Relaxed structures from a DFT study of the reaction C=C + HCl → C(Cl)-CH of one molecule with one C=C bond in hydrogenated amorphous carbon (a-C:H) with 36% H (modelled as C96H54)

They can include metastable forms, forms that only their symmetry keeps from distorting, and reference structures, such as a clean host or a free molecule. Many lattices were held, and may come from another functional. Learned potentials proposed many of the starting structures, and made any amorphous part.

A cell of the film after the reaction (96 C, 1 Cl and 55 H atoms), relaxed in r2SCAN+rVV10:
152
Lattice="10.3163 0.1272 0.0438 0.1271 10.4999 -0.0639 0.0438 -0.0637 10.2282" pbc="T T T"
C 4.487 6.603 0.008
C 3.793 0.335 0.108
C 6.385 8.522 0.075
C 8.241 10.048 0.115
C 5.057 4.105 0.228
C 9.71 10.378 0.197
H 9.671 0.954 0.389
H 6.43 1.631 0.525
H 3.913 7.406 0.478
C 0.999 8.396 0.754
H 3.852 2.572 0.944
H 8.808 2.938 0.886
C 2.295 9.199 0.889
C 4.767 0.382 1.033
C 4.504 5.419 0.954
C 8.84 6.762 1.036
C 7.82 5.588 1.201
C 5.647 1.612 1.283
C 4.838 2.931 1.254
C 3.006 5.208 1.284
C 10.202 6.315 1.406
C 6.569 6.445 1.415
C 0.993 6.964 1.396
C 10.232 9.579 1.43
H 0.268 1.754 1.461
C 6.505 9.012 1.549
C 7.802 9.949 1.577
H 7.247 3.049 1.654
H 0.3 4.083 1.667
C 8.315 3.106 1.849
C 5.166 9.688 1.809
C 5.372 5.836 2.057
C 2.207 6.38 2.063
C 8.933 9.07 2.139
C 10.06 5.034 2.182
H 2.915 7.187 2.243
C 6.943 7.694 2.245
C 8.456 7.667 2.184
H 2.363 3.271 2.305
C 8.503 4.593 2.283
C 2.738 9.563 2.251
C 3.077 4.096 2.43
H 4.873 6.73 2.416
C 10.254 1.515 2.482
C 4.147 9.172 2.509
C 7.614 0.695 2.61
C 6.283 1.362 2.612
C 4.491 3.535 2.632
C 0.454 10.401 2.555
C 8.724 1.891 2.758
H 8.833 7.203 3.098
C 1.837 10.126 3.063
H 0.528 1.963 3.152
C 5.3 4.824 3.213
H 4.369 8.331 3.157
H 9.002 9.301 3.196
H 6.582 7.615 3.281
C 0.373 5.209 3.502
C 1.784 5.807 3.463
H 10.195 10.266 3.493
H 7.708 0.192 3.575
C 4.462 2.517 3.749
C 5.625 1.636 3.756
C 8.019 4.712 3.775
C 2.861 4.803 3.787
H 4.097 6.522 3.791
H 10.069 6.143 3.949
C 4.22 5.493 4.117
H 8.207 5.739 4.064
H 6.437 3.387 4.234
C 6.497 4.463 4.18
H 1.781 6.628 4.182
C 8.691 2.262 4.289
C 0.153 4.026 4.363
H 3.312 7.806 4.501
C 2.022 10.355 4.529
C 9 3.779 4.599
H 9.524 1.684 4.718
H 2.874 0.289 4.783
C 3.586 2.647 4.765
H 1.154 0.585 4.932
C 1.149 3.355 4.945
C 2.58 3.768 4.869
H 6.408 0.13 5
H 1.039 8.466 5.006
C 6.262 1.206 5.053
H 8.928 8.739 5.204
C 7.53 1.971 5.272
H 9.158 6.577 5.384
C 1.855 9.093 5.397
C 4.772 5.55 5.509
C 3.098 8.204 5.486
H 7.319 9.413 5.507
H 3.64 1.975 5.62
H 0.936 2.492 5.576
C 5.984 4.951 5.602
H 2.794 4.247 5.844
Cl 4.562 9.301 5.752
H 5.608 1.394 5.909
C 8.129 8.836 5.947
C 8.297 6.425 6.025
C 8.736 3.84 6.112
C 7.691 2.762 6.332
C 7.632 7.502 6.409
H 1.542 9.39 6.399
H 1.063 5.517 6.465
C 3.101 7.132 6.546
H 9.661 3.579 6.635
C 4.019 6.113 6.635
C 8.18 5.146 6.756
C 6.652 4.75 6.977
C 0.948 6.256 7.253
H 5.752 7.992 7.33
C 8.58 9.445 7.268
H 8.639 10.54 7.253
C 6.834 3.289 7.366
C 1.955 7.188 7.487
H 9.565 9.047 7.524
C 6.757 7.704 7.644
H 4.036 4.321 7.765
C 4.3 5.379 7.946
H 2.683 9.984 7.997
C 8.942 5.484 8.055
C 10.109 6.443 8.06
C 5.899 5.315 8.239
C 7.483 8.956 8.235
H 6.747 9.772 8.275
H 9.354 4.541 8.443
H 3.872 8.78 8.383
C 1.859 8.09 8.56
C 6.67 3.053 8.671
C 6.626 6.56 8.707
C 2.887 9.158 8.7
H 6.98 2.112 9.116
C 7.996 6.065 9.11
C 10.029 7.331 9.132
C 3.629 5.799 9.243
C 6.305 4.278 9.486
H 1.98 4.411 9.515
C 0.823 7.961 9.492
H 10.303 10.081 9.511
H 3.727 1.107 9.634
H 4.361 3.769 9.712
C 7.833 8.649 9.685
C 8.709 7.272 9.835
H 5.752 9.121 9.762
H 7.617 0.263 9.854
H 8.441 4.133 9.915
C 2.701 5.091 9.969
C 7.682 4.896 10.054
C 6.011 7 10.136
C 3.017 9.676 10.081

A cell of the film after the reaction (96 C, 1 Cl and 55 H atoms), relaxed in r2SCAN+rVV10:
152
Lattice="10.2548 -0.0977 -0.2893 -0.0942 10.4037 0.2877 -0.2813 0.2827 10.4784" pbc="T T T"
C 7.497 5.344 -0.041
H 2.823 4.404 0.109
C 7.929 1.739 0.379
C 5.542 1.979 0.387
C 8.141 3.056 0.368
H 2.261 9.243 0.405
C 4.824 5.117 0.505
C 6.38 10.159 0.54
H 3.496 7.414 0.563
H 4.316 9.378 0.644
H 1.873 6.783 0.726
H 10.121 0.448 0.78
C 3.097 1.247 0.774
H 0.828 4.412 0.878
C 4.535 1.011 1.087
H 4.535 5.963 1.123
C 5.019 9.97 1.234
H 7.381 7.698 1.329
H 8.106 9.334 1.314
C 7.721 5.128 1.438
C 8.241 0.941 1.643
C 0.5 3.641 1.569
C 4.842 4.017 1.589
C 2.491 2.04 1.66
C 8.174 3.717 1.71
H 4.993 7.292 1.684
C 7.399 10.067 1.659
C 9.733 0.514 1.811
C 1.131 2.485 1.809
C 5.717 2.776 1.765
H 9.485 8.804 1.8
H 1.298 8.655 2.002
C 9.629 3.749 2.279
C 7.082 7.407 2.342
C 3.743 3.927 2.354
H 2.971 4.694 2.401
C 4.736 1.744 2.45
C 7.413 5.933 2.469
C 5.549 7.692 2.533
C 7.052 2.961 2.588
C 5.332 9.231 2.588
C 9.825 9.441 2.621
H 9.765 4.734 2.732
H 3.006 7.605 2.666
C 0.373 1.648 2.809
C 3.44 2.519 2.798
H 1.648 10.124 2.821
C 1.066 9.197 2.922
C 6.749 9.67 2.95
C 7.67 1.603 2.984
C 9.966 2.65 3.312
C 7.563 8.456 3.429
H 3.415 9.91 3.399
H 1.054 1.116 3.474
C 6.688 0.508 3.627
C 5.109 0.831 3.614
C 2.819 7.753 3.728
C 4.454 9.823 3.695
C 7.149 5.303 3.824
C 5.156 6.935 3.775
C 9.009 8.842 3.805
H 1.285 4.16 3.873
H 9.518 7.874 3.932
C 8.752 2.079 3.986
C 6.914 3.736 3.959
C 1.717 8.458 4.039
C 5.818 5.866 4.24
C 3.09 2.25 4.264
H 7.153 8.038 4.346
H 9.123 1.22 4.527
C 0.827 3.426 4.542
C 4.046 7.494 4.596
C 8.36 5.495 4.725
C 5.646 3.657 4.784
H 8.838 6.463 4.829
C 4.276 1.47 4.888
C 8.082 3.136 4.87
C 2.003 2.563 5.019
C 4.607 8.966 4.962
C 8.955 4.351 5.085
C 5.136 4.886 5.054
C 9.171 9.502 5.229
C 6.8 10.228 5.251
C 5.322 2.407 5.473
C 1.311 8.611 5.47
C 5.976 9.196 5.537
C 0.151 4.258 5.685
H 0.906 7.602 5.681
C 3.63 0.453 5.809
H 0.658 5.226 5.774
C 3.683 6.655 5.808
C 4.094 5.37 5.912
C 0.148 9.424 6.043
C 8.03 10.182 6.124
C 3.845 9.414 6.185
H 9.588 1.385 6.273
C 6.262 1.98 6.324
C 7.683 2.465 6.298
C 8.555 1.157 6.525
C 1.934 2.037 6.463
C 2.497 8.729 6.49
C 2.553 0.688 6.558
H 0.283 3.759 6.646
H 3.716 4.734 6.715
H 0.908 2.019 6.825
H 6.083 1.095 6.921
H 1.883 6.71 6.934
C 2.814 7.276 6.893
H 6.185 7.523 6.919
C 6.149 8.625 6.907
H 2.456 2.752 7.126
H 8.757 7.551 7.054
C 7.509 9.272 7.344
C 8.044 3.345 7.489
C 4.782 9.187 7.483
C 0.491 9.557 7.46
C 1.974 9.769 7.544
H 8.564 1 7.608
H 9.116 3.475 7.65
C 8.607 8.322 7.83
H 5.021 10.191 7.848
H 4.364 6.532 8.139
H 7.286 9.964 8.165
H 6.161 3.688 8.343
C 3.484 7.156 8.274
C 7.239 3.828 8.442
C -0.288 9.038 8.425
C 3.944 8.572 8.624
H 8.25 7.796 8.723
Cl 1.024 5.814 8.81
C 2.691 9.484 8.884
H 6.341 1.548 9.114
H 5.588 5.504 9.096
H 3.586 4.557 9.185
H 3.084 10.442 9.246
C 2.656 6.486 9.426
H 8.857 4.584 9.544
H 4.555 8.56 9.534
C 7.794 4.353 9.743
C 0.245 8.953 9.824
C 3.316 5.21 10.027
H 5.612 6.966 10.029
C 1.79 8.888 10.016
H 4.811 2.924 10.118
C 5.736 5.879 10.112
H 7.768 6.499 10.067
C 6.397 1.452 10.201
H 2.329 1.196 10.339
H -0.201 8.083 10.323
H 6.291 9.671 10.261
H -0.133 9.83 10.379
C 2.291 7.508 10.483

A cell of the film with the gas or its products, at a minimum along the reaction's path (96 C, 1 Cl and 55 H atoms), relaxed in r2SCAN+rVV10:
152
Lattice="10.2548 -0.0977 -0.2893 -0.0942 10.4037 0.2877 -0.2813 0.2827 10.4784" pbc="T T T"
H 2.588 0.792 -0.017
C 7.493 5.354 -0.003
C 7.918 1.746 0.415
C 5.529 1.973 0.417
C 8.134 3.063 0.398
C 4.82 5.111 0.522
H 1.778 6.608 0.531
H 2.377 8.952 0.466
C 6.378 10.157 0.58
H 4.313 9.371 0.69
H 10.115 0.441 0.829
C 3.088 1.201 0.851
H 0.863 4.428 0.963
C 4.534 1.003 1.135
H 4.476 5.96 1.113
C 5.018 9.967 1.276
H 7.365 7.705 1.365
H 8.106 9.339 1.355
C 7.718 5.137 1.473
C 0.507 3.648 1.632
C 4.84 4.021 1.604
C 8.232 0.947 1.681
C 2.493 2.028 1.712
C 8.17 3.725 1.742
H 4.962 7.298 1.722
C 7.396 10.07 1.698
C 5.713 2.78 1.789
H 9.49 8.806 1.848
C 9.723 0.519 1.856
C 1.136 2.482 1.877
H 1.32 8.721 2.049
C 9.62 3.755 2.321
C 3.742 3.937 2.371
H 2.975 4.709 2.418
C 7.067 7.411 2.376
C 4.739 1.751 2.483
C 7.401 5.939 2.502
C 7.044 2.97 2.616
C 5.532 7.694 2.568
C 5.328 9.233 2.626
H 3.002 7.626 2.699
C 9.819 9.446 2.671
C 3.446 2.534 2.824
H 9.753 4.742 2.772
C 0.357 1.652 2.86
H 1.638 10.152 2.939
C 7.66 1.611 3.017
C 1.062 9.218 2.988
C 6.743 9.673 2.988
C 9.952 2.66 3.354
H 3.41 9.908 3.436
H 1.031 1.122 3.535
C 7.552 8.459 3.468
C 5.103 0.837 3.647
C 6.682 0.515 3.661
C 4.451 9.825 3.731
C 5.143 6.941 3.815
C 2.812 7.757 3.765
H 1.265 4.187 3.907
C 7.134 5.312 3.856
C 8.998 8.846 3.85
C 8.737 2.089 4.023
C 6.899 3.747 3.986
H 9.508 7.88 3.977
C 1.704 8.446 4.089
C 3.088 2.265 4.28
C 5.805 5.873 4.277
H 7.139 8.041 4.385
H 9.105 1.233 4.569
C 0.818 3.442 4.573
C 4.033 7.498 4.639
C 5.626 3.664 4.807
C 8.347 5.506 4.757
C 4.263 1.477 4.909
C 8.063 3.151 4.897
H 8.819 6.476 4.867
C 1.999 2.577 5.027
C 4.606 8.972 5.001
C 8.943 4.362 5.113
C 5.119 4.893 5.085
C 9.165 9.507 5.277
C 6.799 10.244 5.286
C 5.302 2.414 5.495
C 1.305 8.583 5.525
C 5.979 9.209 5.575
C 0.137 4.26 5.725
H 0.92 7.569 5.745
C 3.609 0.46 5.82
H 0.649 5.225 5.832
C 4.075 5.37 5.948
C 3.662 6.655 5.856
C 0.139 9.403 6.091
C 3.841 9.43 6.218
C 8.026 10.214 6.166
H 9.57 1.434 6.315
C 6.243 1.992 6.343
C 7.651 2.498 6.32
C 1.907 2.034 6.45
C 2.498 8.729 6.543
C 2.535 0.696 6.57
C 8.54 1.2 6.563
H 0.256 3.743 6.679
H 0.866 1.988 6.754
H 3.709 4.729 6.752
H 6.076 1.11 6.943
C 2.84 7.288 6.981
H 6.17 7.576 7.008
C 6.146 8.677 6.96
H 2.38 2.755 7.139
H 1.916 6.715 7.128
H 8.739 7.592 7.179
C 7.499 9.327 7.396
C 7.972 3.419 7.486
C 4.794 9.275 7.51
C 0.486 9.572 7.499
H 8.55 1.05 7.645
H 9.024 3.657 7.594
C 1.968 9.785 7.575
H 5.029 10.295 7.825
C 8.594 8.393 7.924
H 4.546 6.69 8.127
H 7.267 10.035 8.201
C 3.631 7.242 8.323
H 6.112 3.601 8.452
C 7.179 3.823 8.486
C -0.301 9.122 8.493
C 3.991 8.675 8.659
H 8.232 7.911 8.84
C 2.68 9.505 8.916
H 6.337 1.537 9.148
H 5.6 5.558 9.128
Cl 0.589 2.497 9.168
H 3.625 4.575 9.155
H 2.993 10.472 9.327
H 8.826 4.588 9.534
C 2.908 6.598 9.478
H 4.59 8.681 9.576
C 7.769 4.36 9.77
C 0.266 9.151 9.884
C 3.336 5.235 9.986
C 1.781 8.81 9.978
H 4.789 2.911 10.148
H 7.77 6.504 10.101
H 5.612 6.993 10.106
C 6.389 1.448 10.236
C 5.738 5.905 10.155
C 2.017 7.335 10.155
H 6.291 9.668 10.304
H 0.107 10.157 10.303
H 0.199 2.773 10.395
H 2.504 4.755 10.506
H -0.283 8.455 10.534

A cell of the film with the gas or its products, at a minimum along the reaction's path (96 C, 1 Cl and 55 H atoms), relaxed in r2SCAN+rVV10:
152
Lattice="10.2548 -0.0977 -0.2893 -0.0942 10.4037 0.2877 -0.2813 0.2827 10.4784" pbc="T T T"
C 7.483 5.325 -0.046
H 2.769 4.469 0.057
C 7.874 1.728 0.395
C 5.513 1.95 0.406
C 8.119 3.038 0.373
C 4.823 5.087 0.513
H 1.77 6.573 0.522
H 2.365 8.92 0.468
C 6.354 10.128 0.558
H 10.006 0.331 0.743
H 0.294 4.453 0.654
H 4.283 9.358 0.685
C 3.104 1.248 0.812
C 4.52 0.99 1.133
H 4.49 5.944 1.098
H 7.345 7.681 1.336
H 8.107 9.306 1.339
C 4.996 9.948 1.266
C 1.053 2.544 1.437
C 7.7 5.117 1.433
C 8.2 0.92 1.641
C 2.488 2.121 1.621
C 0.537 3.998 1.614
C 4.859 4.012 1.605
C 8.173 3.714 1.711
H 4.945 7.281 1.701
C 7.382 10.035 1.669
C 9.684 0.507 1.775
C 5.706 2.758 1.77
H 9.649 8.775 1.861
H 1.315 4.627 2.048
H 1.586 9.412 2.224
C 9.606 3.845 2.317
C 7.052 7.387 2.349
C 3.791 3.959 2.417
C 4.718 1.739 2.473
H 3.097 4.789 2.528
C 7.39 5.916 2.47
C 5.518 7.669 2.548
C 0.324 1.731 2.562
C 7.047 2.947 2.59
C 5.315 9.21 2.611
H 3.011 7.73 2.669
C 9.839 9.468 2.693
C 3.415 2.549 2.807
H 9.623 4.776 2.876
C 7.662 1.586 2.978
C 6.732 9.647 2.964
H 1.132 1.282 3.13
C 9.98 2.678 3.22
C 1.085 9.409 3.199
C 7.544 8.433 3.439
H 3.401 9.89 3.415
C 6.679 0.492 3.637
C 5.091 0.817 3.633
C 2.795 7.747 3.738
C 4.44 9.803 3.715
H 1.47 10.303 3.713
C 7.134 5.285 3.83
C 5.131 6.908 3.792
C 8.989 8.82 3.827
C 8.781 2.067 3.935
H 1.331 4.14 3.883
H 9.507 7.853 3.923
C 6.91 3.715 3.959
C 1.679 8.399 4.107
C 3.068 2.226 4.266
C 5.802 5.842 4.252
H 7.133 8.012 4.356
H 9.184 1.213 4.468
C 0.828 3.394 4.503
C 4.017 7.458 4.615
C 8.34 5.48 4.744
C 8.097 3.115 4.846
C 5.641 3.631 4.791
C 4.253 1.448 4.898
H 8.806 6.453 4.865
C 1.967 2.51 5.007
C 4.593 8.943 4.983
C 8.952 4.336 5.078
C 5.128 4.86 5.067
C 9.157 9.443 5.263
C 6.796 10.213 5.259
C 5.313 2.382 5.479
C 1.286 8.484 5.545
C 5.968 9.183 5.554
C 0.15 4.234 5.654
H 0.667 5.198 5.735
C 3.591 0.424 5.807
C 3.662 6.618 5.842
H 0.92 7.467 5.773
C 4.089 5.337 5.936
C 0.122 9.319 6.091
C 8.03 10.17 6.133
H 9.596 1.377 6.211
C 3.826 9.392 6.202
C 6.271 1.951 6.308
C 7.69 2.444 6.276
C 8.576 1.15 6.503
C 1.892 1.997 6.455
C 2.488 8.677 6.543
C 2.514 0.651 6.559
H 0.29 3.73 6.612
H 0.872 1.986 6.828
H 3.74 4.701 6.752
H 6.106 1.074 6.916
C 6.138 8.654 6.942
C 2.85 7.243 6.981
H 6.165 7.553 6.991
H 2.422 2.716 7.107
H 1.933 6.66 7.134
H 8.707 7.546 7.216
C 7.491 9.307 7.376
C 8.025 3.338 7.469
C 4.783 9.247 7.494
C 0.471 9.513 7.496
H 8.623 1.006 7.586
H 9.092 3.5 7.625
C 1.954 9.736 7.567
H 5.013 10.27 7.802
C 8.571 8.371 7.936
H 4.555 6.66 8.132
C 9.939 8.985 8.209
H 7.257 10.033 8.164
H 6.137 3.622 8.344
C 3.636 7.208 8.322
C 7.212 3.789 8.434
C 3.987 8.647 8.65
H 8.193 7.922 8.862
C 2.67 9.469 8.91
H 6.301 1.516 9.126
H 5.575 5.488 9.102
H 3.592 4.529 9.174
H 2.978 10.44 9.315
H 8.825 4.549 9.511
C 2.908 6.569 9.478
H 4.588 8.662 9.565
C 7.768 4.325 9.737
C 0.258 9.113 9.887
C 3.322 5.207 9.997
H 5.598 6.948 10.044
C 1.773 8.777 9.977
H 4.767 2.889 10.139
C 5.726 5.862 10.118
H 7.758 6.475 10.057
C 6.36 1.423 10.212
Cl 0.353 2.411 10.154
C 2.014 7.304 10.152
H 6.255 9.64 10.277
H 0.101 10.117 10.306
H 2.371 1.163 10.38
H -0.285 8.414 10.539

A cell of the film after the reaction (96 C, 1 Cl and 55 H atoms), relaxed in r2SCAN+rVV10:
152
Lattice="10.2548 -0.0977 -0.2893 -0.0942 10.4037 0.2877 -0.2813 0.2827 10.4784" pbc="T T T"
C 7.484 5.327 -0.043
H 2.772 4.466 0.054
C 7.875 1.73 0.396
C 5.513 1.952 0.408
C 8.119 3.039 0.375
C 4.824 5.089 0.514
H 1.771 6.572 0.521
H 2.364 8.918 0.466
C 6.353 10.13 0.559
H 10.007 0.331 0.746
H 0.28 4.439 0.651
H 4.282 9.36 0.687
C 3.104 1.246 0.817
C 4.521 0.99 1.135
H 4.488 5.946 1.098
H 7.346 7.682 1.338
H 8.105 9.308 1.339
C 4.996 9.949 1.268
C 1.053 2.539 1.442
C 7.701 5.119 1.436
C 8.2 0.921 1.643
C 2.488 2.119 1.625
C 0.534 3.994 1.612
C 4.859 4.013 1.606
C 8.172 3.715 1.713
H 4.946 7.281 1.703
C 7.38 10.037 1.67
C 9.684 0.505 1.778
C 5.706 2.76 1.772
H 9.629 8.776 1.86
H 1.314 4.631 2.032
H 1.562 9.333 2.187
C 9.606 3.844 2.319
C 3.791 3.96 2.418
C 7.053 7.388 2.351
C 4.718 1.741 2.475
H 3.096 4.789 2.528
C 7.391 5.917 2.472
C 5.519 7.671 2.55
C 0.323 1.728 2.568
C 7.047 2.948 2.592
C 5.315 9.211 2.612
H 3.009 7.715 2.67
C 9.836 9.465 2.69
C 3.416 2.55 2.808
H 9.627 4.776 2.877
C 7.662 1.587 2.98
C 6.732 9.649 2.966
H 1.128 1.279 3.141
C 9.98 2.678 3.222
C 1.083 9.386 3.172
C 7.544 8.434 3.442
H 3.401 9.889 3.416
C 6.679 0.494 3.639
C 5.091 0.818 3.634
H 1.504 10.295 3.63
C 2.797 7.744 3.74
C 4.44 9.803 3.717
C 7.134 5.286 3.832
C 5.133 6.91 3.794
C 8.99 8.822 3.829
C 8.78 2.068 3.938
H 1.331 4.141 3.884
H 9.506 7.854 3.927
C 6.91 3.717 3.961
C 1.68 8.399 4.103
C 3.068 2.227 4.267
C 5.803 5.844 4.254
H 7.133 8.014 4.358
H 9.183 1.214 4.471
C 0.828 3.395 4.504
C 4.018 7.46 4.616
C 8.34 5.481 4.745
C 8.097 3.117 4.848
C 5.641 3.633 4.793
C 4.254 1.45 4.899
H 8.806 6.454 4.866
C 1.968 2.512 5.009
C 4.594 8.945 4.985
C 8.952 4.337 5.079
C 5.128 4.861 5.069
C 9.158 9.447 5.263
C 6.796 10.215 5.261
C 5.314 2.383 5.481
C 1.288 8.492 5.541
C 5.969 9.185 5.556
C 0.15 4.236 5.655
H 0.667 5.2 5.735
C 3.592 0.426 5.809
C 3.662 6.619 5.843
H 0.92 7.476 5.769
C 4.088 5.338 5.937
C 0.124 9.325 6.09
C 8.03 10.172 6.135
H 9.596 1.379 6.212
C 3.828 9.394 6.204
C 6.271 1.953 6.31
C 7.69 2.446 6.278
C 8.576 1.152 6.505
C 1.894 2 6.457
C 2.489 8.68 6.541
C 2.516 0.654 6.561
H 0.292 3.732 6.613
H 0.874 1.989 6.83
H 3.738 4.702 6.752
H 6.106 1.075 6.917
C 6.138 8.656 6.943
C 2.849 7.245 6.98
H 6.165 7.555 6.992
H 2.425 2.719 7.108
H 1.93 6.663 7.132
H 8.709 7.549 7.209
C 7.492 9.307 7.377
C 8.025 3.338 7.472
C 4.784 9.248 7.496
C 0.472 9.517 7.495
H 8.624 1.008 7.588
H 9.093 3.501 7.628
C 1.954 9.739 7.567
H 5.014 10.271 7.805
C 8.572 8.371 7.933
H 4.555 6.662 8.129
C 9.94 8.986 8.207
H 7.26 10.032 8.167
H 6.137 3.625 8.345
C 3.636 7.209 8.321
C 7.212 3.792 8.436
C 3.987 8.647 8.651
H 8.195 7.918 8.857
C 2.67 9.47 8.91
H 6.301 1.518 9.127
H 5.577 5.495 9.104
H 3.598 4.53 9.172
H 2.977 10.44 9.317
H 8.825 4.551 9.514
C 2.909 6.568 9.477
H 4.587 8.662 9.567
C 7.767 4.327 9.739
C 0.257 9.11 9.885
C 3.325 5.206 9.996
C 1.773 8.775 9.975
H 4.766 2.89 10.142
C 5.728 5.866 10.121
H 7.76 6.476 10.06
H 5.599 6.952 10.05
C 6.36 1.425 10.214
Cl 0.353 2.401 10.158
C 2.014 7.303 10.151
H 6.254 9.642 10.279
H 0.098 10.112 10.308
H 2.369 1.156 10.388
H -0.285 8.408 10.534

A cell of the film with the gas or its products, at a minimum along the reaction's path (96 C, 1 Cl and 55 H atoms), relaxed in r2SCAN+rVV10:
152
Lattice="10.3163 0.1272 0.0438 0.1271 10.4999 -0.0639 0.0438 -0.0637 10.2282" pbc="T T T"
C 4.476 6.644 0.026
C 3.795 0.359 0.09
C 6.379 8.558 0.089
C 8.239 10.083 0.134
C 5.032 4.146 0.249
C 9.706 10.425 0.235
H 9.649 1.001 0.439
H 6.41 1.676 0.543
H 3.9 7.447 0.492
C 0.985 8.432 0.747
H 8.834 2.971 0.912
C 2.288 9.229 0.856
C 4.755 0.409 1.033
H 3.824 2.608 0.963
C 4.484 5.462 0.975
C 8.827 6.799 1.047
C 7.804 5.624 1.216
C 5.625 1.649 1.297
C 4.81 2.969 1.273
C 2.985 5.265 1.311
C 10.188 6.354 1.418
C 6.554 6.482 1.435
C 0.979 7.005 1.403
H 0.275 1.772 1.513
C 10.232 9.616 1.459
H 7.254 3.068 1.645
C 6.501 9.048 1.562
C 7.792 9.984 1.594
H 0.288 4.125 1.7
C 5.16 9.715 1.812
C 8.317 3.135 1.864
C 5.352 5.881 2.078
C 2.186 6.431 2.092
C 10.043 5.079 2.205
C 8.447 7.704 2.199
C 8.927 9.109 2.162
C 2.742 9.583 2.208
H 2.332 3.324 2.322
C 8.488 4.628 2.3
H 2.888 7.239 2.28
C 6.935 7.732 2.26
H 4.854 6.775 2.438
C 10.25 1.536 2.531
C 3.051 4.145 2.451
C 4.135 9.188 2.496
C 7.593 0.728 2.63
C 6.258 1.397 2.628
C 4.463 3.581 2.65
C 0.474 10.425 2.606
C 8.711 1.915 2.784
H 8.824 7.234 3.109
C 1.88 10.155 3.051
H 0.509 1.989 3.208
C 5.274 4.871 3.233
H 4.317 8.354 3.168
H 8.993 9.343 3.219
H 6.573 7.654 3.296
C 0.347 5.26 3.53
C 1.759 5.86 3.492
H 7.679 0.223 3.595
H 10.241 10.266 3.556
C 5.592 1.672 3.768
C 4.432 2.56 3.763
C 7.994 4.743 3.789
C 2.835 4.852 3.809
H 4.051 6.586 3.85
H 10.042 6.195 3.973
C 4.194 5.546 4.143
H 8.183 5.77 4.08
H 6.412 3.418 4.234
C 6.471 4.495 4.193
H 1.774 6.69 4.204
C 8.663 2.289 4.312
C 0.123 4.068 4.38
C 2.294 10.339 4.494
H 3.213 0.156 4.566
C 8.97 3.81 4.615
H 9.495 1.717 4.751
C 3.555 2.692 4.779
C 2.551 3.811 4.884
H 6.326 0.15 5.034
H 1.577 0.634 5.031
C 1.12 3.389 4.95
C 6.211 1.234 5.073
H 4.175 8.463 5.2
H 8.894 8.772 5.205
C 7.494 1.991 5.293
C 2.161 9.074 5.292
H 9.129 6.608 5.403
C 4.754 5.578 5.534
H 7.288 9.449 5.517
H 3.592 2.013 5.629
H 0.908 2.518 5.568
C 5.962 4.973 5.619
C 3.181 8.24 5.593
H 1.166 8.831 5.674
H 5.555 1.448 5.922
H 2.759 4.286 5.863
C 8.268 6.457 6.044
C 8.1 8.869 5.954
C 8.704 3.869 6.127
C 7.656 2.79 6.349
C 7.604 7.538 6.42
H 1.043 5.52 6.479
C 3.099 7.157 6.559
H 9.627 3.602 6.65
C 4.012 6.13 6.666
C 8.151 5.176 6.771
C 6.626 4.778 6.997
H 8.492 0.077 7.317
C 0.928 6.269 7.259
H 5.716 8.052 7.331
C 8.56 9.482 7.272
C 6.808 3.319 7.388
C 1.928 7.213 7.472
H 9.546 9.085 7.524
C 6.724 7.752 7.65
H 4.02 4.344 7.806
C 4.282 5.406 7.97
H 2.543 10.069 7.985
C 8.918 5.513 8.068
C 10.087 6.465 8.065
C 7.468 8.998 8.248
C 5.877 5.348 8.259
H 3.808 8.906 8.265
H 6.741 9.819 8.301
Cl 1.116 2.11 8.504
H 9.324 4.568 8.455
C 1.826 8.138 8.532
C 2.829 9.237 8.65
C 6.645 3.086 8.693
C 6.599 6.6 8.719
H 1.904 3.082 8.826
H 6.957 2.147 9.141
C 7.974 6.103 9.12
C 10.012 7.36 9.133
C 3.613 5.848 9.265
C 6.284 4.315 9.506
C 0.801 8.001 9.481
H 3.743 1.132 9.617
H 1.815 4.651 9.568
H 10.312 10.151 9.551
H 4.334 3.814 9.733
C 7.827 8.685 9.696
C 8.694 7.306 9.843
H 5.745 9.156 9.777
H 7.62 0.301 9.873
H 8.42 4.169 9.929
C 2.666 5.174 10.004
C 3.007 9.711 10.045
C 7.661 4.933 10.069
C 5.998 7.038 10.152
